the C54 TiSi2(001) / fcc Rh(111) junction, listed from the bottom up, matched at 1:3 surface cells, strained by up to 1.3%, close-packed rows parallel, with a the shortest axis and c the longest by PBEsol + Landauer transport (remark: the same calculation in r2SCAN missed its lab check on sharp joins of pure metals; an idealized interface) -> RA 1.34 fΩ m², mean electron reflection probability 1 − ⟨T⟩, incident from the bottom TiSi2 lead 26.3 %, R̄ (incident from top Rh) 81.5 %, Landauer conductance per unit area 0.4020 ×10¹⁵ S/m²
CH3C(O)CHC(CH2)O(a) → CH2C(O)CHC(CH2)O(a) + H(a) on the Rh(211) facet by harmonic transition-state theory on optB88-vdW//rev-vdW-DF2 (remark: the same calculation in rev-vdW-DF2 missed its lab check on barriers) -> log10 of the forward rate coefficient in s⁻¹ at 200 °C 7.7, log10 of the forward rate coefficient in s⁻¹ at 300 °C 8.5, log10 of the forward rate coefficient in s⁻¹ at 400 °C 9.2, log10 of the site-normalized backward rate constant in s⁻¹ at unit coverages, 300 °C 6.3
an adlayer of atomic O on Ni(111), 0.85 nm² cell by r2SCAN+rVV10//rev-vdW-DF2 (remark: not checked against measurements) -> ΔEf per adsorbate at 1.2 nm^-2 vs. O2(g), mean -2.64 eV, ΔEf per adsorbate at 4.7 nm^-2 vs. O2(g), mean -2.70 eV, ΔEf per adsorbate at 7.1 nm^-2 vs. O2(g), mean -2.46 eV, ΔEf per adsorbate at 9.4 nm^-2 vs. O2(g), mean -2.24 eV, ΔEf per adsorbate at 11.8 nm^-2 vs. O2(g), mean -2.01 eV, ΔEf per adsorbate at 15.3 nm^-2 vs. O2(g), mean -1.67 eV
B2H6 adsorbed on bare RuAl(110), coverage 1.00 per nm², intact by RPBE (remark: at best metastable, as a reacted form is lower in r2SCAN+rVV10) -> length of the shortest adsorbate-to-surface B-Ru bond 2.25 Å
reaction MoH2Cp2* → MoH2(cyclo[CCHCHCHCH])(Cp)* + H* on Si-terminated Mo5Si3(110) by optB88-vdW//rev-vdW-DF2 (remark: the same calculation in rev-vdW-DF2 missed its lab check; the saddle has no imaginary mode on a rigid slab) -> activation energy from the adsorbed reactant 0.89 eV, transition-state energy referenced to the vapour-phase reactant -0.75 eV
a shorted capacitor of tetragonal (P4mm) PbTiO3 (001) between V(001) electrodes, 17 cation planes thick, ending in TiO2, bcc V strained to fit the film, abrupt single-domain model by r2SCAN+rVV10 (remark: not checked against measurements; the electrode is strained by up to 7.9%) -> out-of-plane strain εzz in the middle of the film (vs. bulk at the same in-plane lattice constants) -0.2 %
interstitial O in a non-crystalline In-Ga-Zn mixed oxide (In:Ga:Zn = 3:1:2 by moles of metal), at a site where it rests at charge 0 as a peroxide ion, with O bonded to Ga at 1.92 Å, Zn at 1.98 Å, and O bonded to Ga at 2.02 Å, Ga at 2.09 Å, Fermi level at the conduction band minimum, against ½O2 by HISS (remark: a learned potential made the glass; not checked against measurements, and a related check on crystals missed; one site in one model) -> E^f (q = 0) 0.79 eV, E^f (q = -2) -1.08 eV
amorphous SiO2 with 4.1 OH per nm², band of the bend of OH bonded to Si (mixed with the Si-O stretch of OH bonded to Si; motion of the slab's own bonds; the higher in wavenumber of 2 such; one mode per cell) at the reacting site before the step O-H* + O-Hf(NEtMe)3* → (O)2Hf(NEtMe)2* + HNEtMe (earlier: Hf(NEtMe)4 binds at O-H and loses NEtMe as HNEtMe), 1.5 nm² cell by rev-vdW-DF2 (remark: such values missed their lab check in r2SCAN+rVV10; one small patch, and a learned potential made the glass) -> ν̃_harm 1035 cm^-1
[Sc(C2O4)(H2O)5]⁺(aq), capped trigonal prismatic, singlet, ligand bound by 2 carboxyl O; ligand, in any protonation state: oxalate by B3LYP-D4/C-PCM with no outer waters -> Sc–O_carboxyl bond distance 2.113 Å, shortest Sc–OH2 bond length 2.176 Å, longest Sc–OH2 bond length 2.271 Å
4H-SiC (P63mc), N on C's site, 4H polytype, hexagonal (h) C site, charge +1, no free-carrier scattering, 1e20 defects/cm³ by PBEsol (partly with r2SCAN force constants) + T-matrix and Boltzmann transport (remark: the same calculation in r2SCAN missed its lab check on dopants that give free carriers) -> mean rate of pure mass-difference scattering of phonons by defects at 2 THz 0.00041 ns⁻¹, mean rate of pure mass-difference scattering of phonons by defects at 3 THz 0.0021 ns⁻¹, mean rate of pure mass-difference scattering of phonons by defects at 4 THz 0.0068 ns⁻¹, mean rate of pure mass-difference scattering of phonons by defects at 6 THz 0.039 ns⁻¹, mean rate of pure mass-difference scattering of phonons by defects at 8 THz 0.22 ns⁻¹, mean rate of pure mass-difference scattering of phonons by defects at 12 THz 0.19 ns⁻¹
W(110) (clean surface), reaction [C3H8N]* + Hf(NMe2)4 → NMe2* + [C3H8N]Hf(NMe2)3* (Hf(NMe2)4 = tetrakis(dimethylamido)hafnium) at a full inhibitor layer of trimethylamine (bound by NMe3 → C3H8N* + ½ H2; 3.4 per nm²), 1.48 nm² cell, gas at 10 Pa by transition-state theory on r2SCAN+rVV10 (remark: not checked against measurements; a structure isn't fully relaxed; from a constrained structure, not a true saddle; with estimated vibrations) -> log10 of the prefactor of the reaction from the adsorbed state in s⁻¹ at 250 °C 8.5, log k (base 10, k in s⁻¹) for the surface reaction from the adsorbed state at 250 °C -15.2
the reaction SiHF2* → SiHF* + F* on Si-terminated NbSi2(10-12) by optB88-vdW//rev-vdW-DF2 (remark: the same calculation in rev-vdW-DF2 missed its lab check) -> activation energy from the adsorbed reactant 0.40 eV